First-principles data

According to rev-vdW-DF2, a neutral Hf vacancy in tetragonal HfY<sub>2</sub>P<sub>3</sub> (I4/mmm) (relative to the pure elements, supercell of 30 atoms) (remark: doubtful: it includes the strain energy of another functional's geometry) has a formation energy of 3.66 eV. According to DFT-HSE06, a slab cut parallel to the (100) plane of RhTiSi (ca. 12 Å thick, outermost titanium exchanged for hafnium) has a density of states within about 0.2 eV of the Fermi level of 0.454 states/eV per atom. At the DFT (LDA) level, orthorhombic cesium trifluorostannate (Pnma) (remark: doubtful: this method may have relaxed the cell to another structure than the given one) shows an electron effective mass of 1.03 m_e. According to DFT-r2SCAN, Ga replacing Sn in orthorhombic SnCdPSb (I2<sub>1</sub>2<sub>1</sub>2<sub>1</sub>) (sublattice concentration 1/8) has a lattice constant a of 6.113 Å, a lattice constant b of 6.229 Å, a lattice constant c of 12.38 Å, a mean distance from the doped site to its 4 nearest neighbours of 2.533 Å and a change in volume per atom of -1.593 %. According to r2SCAN+SOC, a neutral La interstitial in La2NiAg (P21/m) (32-atom cell) has a density of states within about 0.4 eV of the Fermi level of 0.837 states/eV per atom. At the r2SCAN+D3(BJ)+SOC level, monoclinic Bi<sub>2</sub>Sc<sub>6</sub>SbSe<sub>3</sub> (C2/m) shows a density of states within about 0.4 eV of the Fermi level of 0.488 states/eV per atom and an energy of mixing from Sc2BiSe and Sc2SbSe in the R-3m structure of 0.741 meV/atom. At the GW (G₀W₀@r2SCAN) level, triclinic NaTCM (P-1) shows a computed widest gap near the Fermi level of 6.994 eV and a computed gap between filled and empty levels of 6.994 eV. At the DFT (LDA) level, a (11-20)-oriented surface of trigonal Zn<sub>2</sub>MgN<sub>2</sub> (P-3m1) (8.3 Å slab) shows an electron affinity of 4.96 eV.